First-principles data

Crystal; Space group; Case; Method; Remark; Result
cobalt metal (Co); P63/mmc, hexagonal; cleavage along a (0001) plane decorated with H interstitials, 38.25 H per nm² or 2 per primitive cell of the plane, neutral cell, cut between atomic planes 1.98 Å apart; r2SCAN+rVV10 on rescaled PBEsol geometries; not checked against measurements; "change in rigid work of separation per H atom relative to the pure crystal -0.22 eV; critical cleavage stress σc for rigid separation, estimated at the PBEsol peak-stress opening 32.1 GPa; relative change in maximum cleavage stress compared with the pristine crystal, estimated at the PBEsol peak-stress separation -13.2 %"
SiC; P63mc; cleavage through a sheet of interstitial H in the (0001) plane, 4H polytype, 24.4 H per nm² or 2 per primitive cell of the plane, neutral cell, cut between atomic planes 1.89 Å apart, with Si outermost on one side and C on the other; PBEsol on rescaled r2SCAN geometries; "not checked against measurements; may depend on the slab's thickness; the guests by themselves already part the crystal"; change in rigid work of separation per H atom relative to the pure crystal -2.00 eV
copper (Cu); Fm-3m, cubic; cleavage along a (110) plane decorated with H interstitials, 2.77 H per nm² or 1 per 4 primitive cells of the plane, neutral cell, cut between atomic planes 1.26 Å apart; r2SCAN+rVV10 on r2SCAN geometries; not checked against measurements; "change in rigid work of separation per H atom relative to the pure crystal -0.51 eV; peak cohesive stress in unrelaxed cleavage, approximated by the stress at r2SCAN's peak-stress opening 23.3 GPa; relative shift of the maximum traction from the pure-crystal value, estimated at the opening of maximum traction in r2SCAN -4.7 %"
elemental ruthenium (Ru); P63/mmc, hexagonal; cleavage along a (0001) plane decorated with H interstitials, 31.58 H per nm² or 2 per primitive cell of the plane, neutral cell, cut between atomic planes 2.13 Å apart; PBEsol on rescaled r2SCAN geometries; not checked against measurements; "change in rigid work of separation per H atom relative to the pure crystal -0.40 eV; peak cohesive stress in unrelaxed cleavage, approximated by the stress at r2SCAN's peak-stress opening 33.5 GPa; relative shift of the maximum traction from the pure-crystal value, estimated at the opening of maximum traction in r2SCAN -18.6 %"